Simulation summary

The initial uptake of tricarbonyl(trimethylenemethane)ruthenium after the inhibitor trimethoxy(propyl)silane (100 Pa; a layer with a one-molecule gap in each cell wherever it stays) on pristine Ru(0001) compared to a-SiO2 with a surface OH density of 4.1 per nm² (precursor pressure of 10 Pa) was studied in transition-state theory on r2SCAN+rVV10 (no better than guessing on published processes) (remark: this method missed its lab check on sticking probabilities; first steps on ideal surfaces, not a film's selectivity; one patch of a glass that a learned potential made; the reference surface relaxed to a lower form; the slab has a lower form; this approach missed its lab check on selectivity; uptake on Ru(0001) may be too high), where its log10 of the relative uptake rate on Ru(0001) versus SiO2 at 150 °C equals 7.6.